| crystal | space group | theory | result |
|---|---|---|---|
| Zr2Cr4Ni3C3 | #15 | DFT (r2SCAN) | Zr 4d PDOS per atom integrated over occupied states 3.0; occupied Zr 4d band center relative to the Fermi level -3.06 eV; Cr 3d PDOS per atom integrated over occupied states 5.1; occupied Cr 3d band center relative to the Fermi level -2.55 eV; Ni 3d PDOS per atom integrated over occupied states 8.8; occupied Ni 3d band center relative to the Fermi level -2.10 eV |
| ScTi2Te4 | #12 | r2SCAN+rVV10 | Sc 3d PDOS per atom integrated over occupied states 1.8; occupied Sc 3d band center relative to the Fermi level -3.09 eV; Ti 3d PDOS per atom integrated over occupied states 2.9; occupied Ti 3d band center relative to the Fermi level -2.06 eV; Te 5s PDOS per atom integrated over occupied states 1.8; occupied Te 5s band center relative to the Fermi level -11.88 eV |
| Ca8In2SiN4 | Ibam | DFT (r2SCAN) | In 5s PDOS per atom integrated over occupied states 1.5; DOS-weighted average of E − E_VBM over occupied In 5s states -5.34 eV; In 5p PDOS per atom integrated over occupied states 3.5; DOS-weighted average of E − E_VBM over occupied In 5p states -1.18 eV; Si 3p PDOS per atom integrated over occupied states 1.1; DOS-weighted average of E − E_VBM over occupied Si 3p states -5.16 eV |
| Al2SiO5 | Pm | DFT (r2SCAN) | Al 3p PDOS per atom integrated over occupied states 0.7; DOS-weighted average of E − E_VBM over occupied Al 3p states -4.58 eV; Si 3p PDOS per atom integrated over occupied states 0.9; DOS-weighted average of E − E_VBM over occupied Si 3p states -5.52 eV; O 2p PDOS per atom integrated over occupied states 5.2; DOS-weighted average of E − E_VBM over occupied O 2p states -3.62 eV |
| KEr(SeO4)2 | #147 | DFT (r2SCAN) | O 2p PDOS per atom integrated over occupied states 4.9; DOS-weighted average of E − E_VBM over occupied O 2p states -1.96 eV |
| MgAgGa4 | #10 | DFT (r2SCAN) | Ag 4d PDOS per atom integrated over occupied states 9.7; occupied Ag 4d band center relative to the Fermi level -5.39 eV; Ga 4s PDOS per atom integrated over occupied states 1.3; occupied Ga 4s band center relative to the Fermi level -5.66 eV; Ga 4p PDOS per atom integrated over occupied states 2.2; occupied Ga 4p band center relative to the Fermi level -3.90 eV |
| TiSn2 | #70 | DFT (r2SCAN) | Ti 3d PDOS per atom integrated over occupied states 3.0; occupied Ti 3d band center relative to the Fermi level -1.31 eV; Sn 5s PDOS per atom integrated over occupied states 1.5; occupied Sn 5s band center relative to the Fermi level -7.07 eV; Sn 5p PDOS per atom integrated over occupied states 2.6; occupied Sn 5p band center relative to the Fermi level -2.82 eV |
| C7H6Cl2N4 | P21/c | r2SCAN+rVV10 | Cl 3p PDOS per atom integrated over occupied states 5.1; DOS-weighted average of E − E_VBM over occupied Cl 3p states -2.60 eV |
| Tl2CrHf2S6 | #12 | DFT (r2SCAN) | S 3p PDOS per atom integrated over occupied states 4.7; DOS-weighted average of E − E_VBM over occupied S 3p states -4.01 eV |
| Sr3Sb5 | #2 | r2SCAN+rVV10 | Sb 5s PDOS per atom integrated over occupied states 1.8; occupied Sb 5s band center relative to the Fermi level -9.04 eV; Sb 5p PDOS per atom integrated over occupied states 3.9; occupied Sb 5p band center relative to the Fermi level -2.34 eV |
| LaMgAgGe2 | I-4m2 | DFT (r2SCAN) | La 5d PDOS per atom integrated over occupied states 2.2; occupied La 5d band center relative to the Fermi level -2.65 eV; La 4f PDOS per atom integrated over occupied states 0.2; occupied La 4f band center relative to the Fermi level -1.66 eV; Ag 4d PDOS per atom integrated over occupied states 9.8; occupied Ag 4d band center relative to the Fermi level -5.57 eV |
| Nb5Al3 | #140 | DFT (r2SCAN) | Nb 4d PDOS per atom integrated over occupied states 4.3; occupied Nb 4d band center relative to the Fermi level -1.83 eV; Al 3p PDOS per atom integrated over occupied states 2.2; occupied Al 3p band center relative to the Fermi level -2.47 eV |